First-principles data

[RPBE//rev-vdW-DF2] step from cyclo[C(O)CCHCHCHCH]* and O* (initial state) to cyclo[C(O)CCCHCHCH]* and OH* (final state) on the Ir(100) facet (remark: not checked against measurements): ΔrE for separately adsorbed species = -0.22 eV
[r2SCAN+rVV10] amorphous Si3N4 functionalized with NH2 (4.3/nm²) and NH (4.3/nm²), etch step (*N)3Si(OH) + H2O(g) + H2O(g) → (*N)2Si(OH)2 + *NH + H2O(g) (H2O breaking the Si-N back bond, with a second H2O as the proton's relay), Si site with initial bond lengths Si-O 1.65 Å and Si-N 1.74, 1.75, 1.77 Å, breaking the 1.75 Å bond, 1.16 nm² cell (remark: not checked against measurements; its edge-sharing tetrahedra may be unusually reactive; one patch of a glass that a learned potential made; one site of one small amorphous model; the surface is metastable, as it has a lower form): energy of reaction for infinitely separated reactants and products = -0.72 eV, energy of the adsorbed products relative to the separated reactants = -1.22 eV, desorption energy E_des of the volatile product = 0.50 eV